We ran DFT (r2SCAN) on Y5AuGa4 (space group P4/mmm) and found that its width of the hyperbolic region is 0.00 eV and its average imaginary part of the interband relative permittivity (800–2500 nm) is 38.

When Pt6Zn3Ga (space group P21/m) is calculated with DFT (r2SCAN), the closest Pt–Zn contact distance is 2.59 angstrom, the closest Pt–Ga contact distance is 2.61 angstrom and the Pt–Pt nearest-neighbor distance is 2.69 angstrom.

When tetragonal Ca$_{2}$Rh$_{3}$CuSb$_{4}$ (space group P-4m2) is calculated with DFT (r2SCAN), the calculated band gap with SOC is 0.00 eV.

When tetragonal RaCuSi$_{2}$O$_{6}$ (space group I4/mmm) is calculated with r2SCAN+U, the average volume per atom is 14 A^3/atom.